We ran transition-state theory on ωB97M-V//r2SCAN+rVV10 on the reaction Si-H* + SiH3Cl → Si-SiH2Cl* + H2 on Si(100)-2×1:H, with a single H on every dimer atom (1.18 nm² cell, gas at 10 Pa) (remark: r2SCAN+rVV10 missed its lab check on sticking probabilities; with estimated vibrations) and found that its log10 of the net rate per site in s⁻¹, ignoring competing reactions (150 °C) is -23.1, its log10 of the net rate per site in s⁻¹, ignoring competing reactions (250 °C) is -18.4, its log10 of the net rate per site in s⁻¹, ignoring competing reactions (350 °C) is -15.1 and its log10 of the net rate per site in s⁻¹, ignoring competing reactions (450 °C) is -12.8. We ran r²SCAN on a Ga atom (neighbours O at 1.89, 1.92, 2.01 and 2.07 Å; H at 1.57 Å; nearest metal Ga at 2.92 Å; 1.57 Å from the defect) at an O vacancy holding one H (charge -1; as H on metal; the missing O was bonded to 3 Ga; nearest metals Ga at 1.7 Å, Ga at 1.9 Å, Ga at 2.2 Å, Ga at 2.7 Å and Ga at 3.2 Å) in Ga₂O₃ in the amorphous state (remark: not checked against measurements; a learned potential made the glass; metals trap two of the electrons, and in HSE06 such forms are almost never as stable as charge +1; without the cell's charged background, about 0.2 eV higher per unit of positive charge; with the core hole its sign may differ) and found that its initial-state Ga 1s binding-energy shift (relative to its element's mean in the defect-free film) is 0.22 eV and its initial-state Ga 1s binding-energy shift (relative to the same atom without the defect) is 0.23 eV. We ran r2SCAN + Landauer transport on Cu occupying the Ni sublattice at the Σ9 (221)[11̄0] symmetric tilt boundary of CsCl-structured NiAl (1.35 solute atoms per nm²) (remark: this method missed its lab check on pure metals' clean boundaries; a lower structure may exist; may not be converged) and found that its specific resistance added to the clean boundary's is -0.040 fΩ m², its specific resistance is 1.08 fΩ m², its mean electron reflection probability is 53.3 % and its Landauer conductance per area is 0.4953 ×10¹⁵ S/m². We ran optB88-vdW//rev-vdW-DF2 on Si-terminated TiSi(210) (lattice constants b < c < a) with adsorbed SiH₂I (remark: the same calculation in rev-vdW-DF2 missed its lab check; some starts fell apart, so it may be short-lived) and found that its formation energy (against SiH4(g), HI(g) and H2(g)) is -2.11 eV. We ran ωB97M-V//ωB97X-D3(BJ) on the reactant complex of the gas-phase insertion Ru(CH3)Cp(CO)2 + SiH2 → Ru(SiH2CH3)Cp(CO)2 (singlet) (remark: not checked against measurements) and found that its enthalpy at 298 K relative to the separated reactants is -58.8 kJ/mol. When a Zn atom (bonded to 4 O; to 5 O without the defect; 2.42 Å from the defect) at an O vacancy (charge 0; the missing O was bonded to 2 In and 2 Zn; nearest metals In at 1.8 Å, In at 2.2 Å, Zn at 2.4 Å, Zn at 3.0 Å and Zn at 3.4 Å) in amorphous In-Ga-Zn oxide (In:Ga:Zn = 1:1:4) is calculated with r²SCAN (remark: not checked against measurements; a learned potential made the glass; it may ionize in a larger cell; with the core hole its sign may differ), the initial-state Zn 1s binding-energy shift (relative to its element's mean in the defect-free film) is 0.00 eV and the initial-state Zn 1s binding-energy shift (relative to the same atom without the defect) is 0.33 eV. We ran r²SCAN on substitutional O on the N site at the (111) intrinsic stacking fault in boron nitride (F4̄3m) (charge +1) (remark: not checked against measurements) and found that its segregation energy (on the site nearest the fault plane, negative if bound, from the side of the polar fault on which the guest's energy is lower) is 0.024 eV and its segregation energy (on the lowest site near the fault, negative if bound, from the side of the polar fault on which the guest's energy is lower) is -0.025 eV. When Cu/Ru(101̄0) (single adatom) is calculated with transition-state theory on r2SCAN+rVV10 with PBEsol's prefactor (remark: this method missed its lab check on barriers; the slab's magnetism may be an artefact), the rate per path of hopping in the second easiest direction (25 °C) is 0.010 s⁻¹, the rate per path of hopping in the second easiest direction (100 °C) is 8.2 s⁻¹, the rate per path of hopping in the second easiest direction (250 °C) is 17000 s⁻¹ and the rate per path of hopping in the second easiest direction (400 °C) is 1.2e+06 s⁻¹. When the gas-phase reaction Se(NEtMe)2 + H2O → Se(NEtMe)(OH) + HNEtMe is calculated with PBE0-D3(BJ) (remark: not checked against measurements; the barrier from the reactants' complex may be much higher), the activation enthalpy at 298 K (one step, from separated reactants) is 111.2 kJ/mol and the activation entropy at 298 K and 1 bar (one step, from separated reactants) is -157 J/(mol K). When the WHCl₂⁻ + H dissociation channel of electron attachment to an isolated WH₂Cl₂ molecule is calculated with ωB97M-V//ωB97X-D3(BJ) (remark: not checked against measurements), the thermochemical threshold energy at 0 K is 1.13 eV. We ran r2SCAN ΔSCF on r2SCAN+rVV10 geometries on a C atom (bonded to 2 H, O and C) of intact adsorbed SiMe3(OEt) on pristine TiN (100) facet (coverage 0.86 per nm²) (remark: not checked against measurements) and found that its initial-state part of the C 1s shift (relative to C bonded to 2 H, O and C in gaseous SiMe3(OEt), after adding the adsorbate-free surface's work function) is 0.89 eV. When the gas-phase reaction MoO2Cl2 + HF → MoO2FCl + HCl is calculated with ωB97M-V//PBE0-D3(BJ) (remark: not checked against measurements; the barrier from the reactants' complex may be much higher), the activation enthalpy at 298 K (one step, from separated reactants) is 38.4 kJ/mol, the Gibbs energy of activation at 298 K and 1 bar (one step, from separated reactants) is 81 kJ/mol, the Gibbs energy of activation at 500 K and 1 bar (one step, from separated reactants) is 111 kJ/mol and the Gibbs energy of activation at 700 K and 1 bar (one step, from separated reactants) is 141 kJ/mol. We ran ωB97M(2)//PBE0-D3(BJ) on the gas-phase reaction (CH3)2NNH2 → CH3NCH2 + NH3 (remark: the same calculation in ωB97M-V missed its lab check on main-group barriers) and found that its activation enthalpy at 298 K (one step) is 295.0 kJ/mol. We ran ωB97X-D3(BJ) on the precursor complex in the gas-phase ligand metathesis of MoOCl₃ with AlI₃ giving MoOCl₂I and AlClI₂ (doublet) and found that its entropy at 298 K and 1 bar relative to the separated reactants is -191.9 J/(mol K), its O-Al distance (additional bond between the two reactants) is 1.86 Å, its O-Al Mayer bond order (additional bond between the two reactants) is 0.65, its total Hirshfeld charge on the first reactant's atoms is -0.01 e and its net spin population on the first reactant's atoms is 0.98. When the gas-phase reaction Al(OMe)3 → Al(OMe)2 + OMe is calculated with PBE0-D3(BJ) (remark: not checked against measurements), the bond dissociation enthalpy at 298 K is 444.9 kJ/mol and the reaction entropy at 298 K and 1 bar is 179 J/(mol K). We ran HISS on a Si vacancy near the SiO₂/Si₀.₇₅Ge₀.₂₅(001) interface (Si₀.₇₅Ge₀.₂₅ strained to Si) (3.3 Å into the Si0.75Ge0.25 from interface 2, at a site bonded to 1 Ge + 3 Si, Fermi level at the VBM of Si0.75Ge0.25, against Si) (remark: one site in one model; a nearby site is lower; a lower state of another sort isn't counted; not checked against measurements) and found that its formation energy (charge 0) is 3.68 eV. When a C atom (in C5H5; bonded to H and 2 C, and to 2 Mo of the surface; one of 4 alike) of the adsorbed product of the step RuCp2 → Ru(C5H5)* + C5H5* on uncovered (110) face of molybdenum (coverage 0.89 per nm²) is calculated with PBEsol ΔSCF on r2SCAN+rVV10 geometries (remark: its lab check passed, but had no case like this; the product may have lower forms), the core-level C 1s binding energy (from the Fermi level, calibrated to one measured line) is 284.39 eV. We ran B2GP-PLYP-D3(BJ)//ωB97X-D3(BJ) on the gas-phase dissociative electron attachment e⁻ + ZnCl(acac) → Zn(acac)⁻ + Cl (acac: acetylacetonato) (remark: not checked against measurements) and found that its thermochemical threshold energy at 0 K is 3.22 eV. We ran HSE on Fe on Al's site in α-Al2O3 (R-3c) (charge +1, spin 1, about C1 symmetry, nucleus: Al with 6 O at 1.84 to 1.99 Å, 2.81 Å from the atom with the most spin) and found that its quadrupole coupling eQVzz/h of ²⁷Al is -2.10 MHz, its field-gradient asymmetry η is 0.80, its net spin on the atom (in its Voronoi cell) is 0.003 electrons, its net s spin on the atom (in its PAW sphere) is 0.001 electrons and its net p spin on the atom (in its PAW sphere) is 0.001 electrons. When gaseous SeCl(SH) (name: chloro(sulfanyl)selenium) is calculated with binary-encounter-Bethe (BEB) theory on Hartree-Fock orbitals with an ωB97M-V threshold (remark: not checked against measurements), the electron-impact ionization rate coefficient (Maxwellian electrons, kT = 2 eV) is 3.8e-16 m³/s, the electron-impact ionization rate coefficient (Maxwellian electrons, kT = 3 eV) is 2.9e-15 m³/s, the electron-impact ionization rate coefficient (Maxwellian electrons, kT = 5 eV) is 1.8e-14 m³/s and the electron-impact ionization rate coefficient (Maxwellian electrons, kT = 10 eV) is 8.6e-14 m³/s. We ran r²SCAN on Ge (Fd-3m) with Sb on 3.12% of the Ge sites (1.4×10²¹ cm⁻³) (periodic array of neutral dopants, at the undoped r2SCAN lattice, no spin-orbit coupling, conduction band edge taken at L) (remark: not checked against measurements) and found that its Fermi level above the conduction band edge (undoped host with as many electrons in rigid bands) is 0.530 eV and its density of states at the Fermi level (undoped host with as many electrons in rigid bands) is 7.2e+21 per eV per cm³. When the sublimation 1/2 Ga2(mmp)2Cl4(s) → GaC5Cl2H11O2(g) (molecular crystal, space group P21/c, 2 formula units per primitive cell) is calculated with rev-vdW-DF2 (remark: this method missed its lab check on differences between like compounds; probably too high, as the crystal has no thermal expansion or disorder), the sublimation entropy at 298 K and 1 bar is 226 J/(mol K). We ran PBE0-D3(BJ)//ωB97X-D3(BJ) on the gas-phase dissociative electron attachment e⁻ + SiCl3(acac) → SiCl2(acac) + Cl⁻ (acac: acetylacetonato) (remark: not checked against measurements) and found that its thermochemical threshold energy at 0 K is -0.68 eV. We ran r²SCAN on Rh_W in a-WN (mean over sites) (remark: not checked against measurements; a learned potential made the glass; some hops end in hardly any well; sites were chosen for an easy hop of the host's atom) and found that its barrier to hop into a neighbouring W vacancy is 0.82 eV.